Simulation summary

KB2O3F (space group P-3)
functional: DFT (r2SCAN)
net spin moment: 0.0 Bohr magnetons per atom